Computed values

At the HSEsol level, an isolated sheet of MgO (magnesium oxide) shows a calculated band gap E$_{g}$ of 4.36 eV.

At the PBE+D3(BJ) level, sphalerite ZnTe shows an arithmetic mean of the Voigt and Reuss shear moduli of 22.63 GPa, a Hill-averaged Young's modulus of 59.49 GPa and a second-order elastic constant C$_{44}$ of 30.88 GPa. Experimentally, it has a shear modulus of 23.5 GPa, a Young's modulus of 60 GPa (polycrystal, 298 K) and a C44 of 31.1 GPa (cubic, single crystal, 298 K).

According to rSCAN, Y2GeSiO7 in Cm (+3% uniaxial strain along [001]) has a calculated band gap E$_{g}$ of 5.13 eV.

At the PBE+D3(BJ) level, Ga$_{4}$TeSe$_{3}$ in P3m1 (-0.5% isotropic strain within the (0001) plane) shows a V/N of 25.7 Å3/atom.

According to DFT-PBEsol, TaVN$_{2}$ (tantalum vanadium nitride) in P$\bar{6}$m2 (-1% isotropic strain within the (0001) plane) (remark: without LO-TO splitting) has a highest-frequency Γ mode without LO–TO splitting of 664 cm-1.

According to DFT (LDA), MoW$_{3}$GeSi$_{7}$ in Cm (+3.6% isotropic strain within the (001) plane) has a DOS near E$_{F}$ (about ±0.4 eV) of 0.171 states/eV per atom.

According to HSE06@PBE, PbAsO3 in Fm-3m (at 2 GPa) has a calculated direct band gap of 2.081 eV.

According to DFT-HSE06, GaAlAsSb in Pmm2 has a calculated band gap E$_{g}$ of 0.79 eV.